First-principles data

Q: What does a mean-field microkinetic model on optB88-vdW//rev-vdW-DF2 (worse than guessing on published processes) give for thermal ALD of NiSi on Ni/Si-terminated NiSi(111) from Ni(dmap)2, then SiH3Cl (doses: 10 Pa for 2 s then 100 Pa for 10 s, with 5 s purges, dmap: 1-dimethylamino-2-propoxide) (remark: this model missed its lab check; the precursor already loosens a ligand as it lands; the model has no sink for the precursor's carbon, so any that stays limits growth; saturation is unsure, as dense layers rebuild the surface; no growth of NiSi, with solid SiO2 favoured; that may be false, as this functional puts deposition too far uphill; not yet steady)?
A: The net areal density of Ni atoms added per cycle at 300 °C is 0.041 atoms/nm², the net areal density of Si atoms added per cycle at 300 °C is 0.051 atoms/nm², the net areal density of Ni atoms added per cycle at 400 °C is 0.00 atoms/nm² and the net areal density of Si atoms added per cycle at 400 °C is 0.00 atoms/nm².

Task: estimate the a mean-field microkinetic model on RPBE//rev-vdW-DF2 (worse than guessing on published processes) result for the Ni(Me-AMD)2/SiH₂Cl₂ thermal ALD process for NiSi₂ on Si-terminated NiSi₂(111) (doses: 10 Pa for 2 s then 100 Pa for 10 s, with 5 s purges, Me-amd: N,N'-dimethylacetamidinate) (remark: this model missed its lab check; growth from the precursor alone may be false; the precursor already loosens a ligand as it lands; the model has no sink for the precursor's carbon, so any that stays limits growth; saturation is unsure, as dense layers rebuild the surface; unlimited, CVD-like growth from an endless supply of gas, off the film's composition, with solid C favoured).
Answer: net areal density of Ni atoms added per cycle at 400 °C 1.2 atoms/nm² and net areal density of Si atoms added per cycle at 400 °C 0.0052 atoms/nm²

Task: estimate the a mean-field microkinetic model on r2SCAN+rVV10//rev-vdW-DF2 (worse than guessing on published processes) result for thermally driven atomic layer deposition of Ni₂Si via consecutive NiCl₂, SiCl₄ and H₂ doses on (100)-oriented, nickel-terminated δ-Ni₂Si (unit cell with b < a < c) (doses: 10 Pa for 2 s then 100 Pa for 10 s then 100 Pa for 10 s, with 5 s purges) (remark: this model missed its lab check; growth from the precursor alone may be false; self-limited growth; the amount may depend on the film's assumed reach).
Answer: net areal density of Ni atoms added per cycle at 200 °C 3.6 atoms/nm² and net areal density of Si atoms added per cycle at 200 °C 1.7 atoms/nm²